| Crystal | Case | Method | Remark | Segregation energy from a substitutional site in bulk Mo (negative if bound) [eV] |
|---|---|---|---|---|
| Sb at the Σ19 (116)[1-10] symmetric tilt grain boundary in bcc Mo | substitutional at the most compressed Mo site, one solute per 0.61 nm² | DFT (r2SCAN) | this method missed its lab check | -0.70 |